First-principles data

We ran HSE06 hybrid DFT on Mn2NiRhSe8 (C2/m, no. 12) (remark: not the ground state; doubtful: it includes the strain energy of another functional's geometry) and found that its energy of mixing from RhNi3Se8 and RhMn3Se8 in the P-3m1 structure is 14.13 meV/atom.
We ran rVV10 on RhMnNi2Se8 (C2/m) (remark: not the ground state) and found that its energy of mixing from RhNi3Se8 and RhMn3Se8 in the P-3m1 structure is 12.43 meV/atom and its Poisson's ratio (Hill average) is 0.323.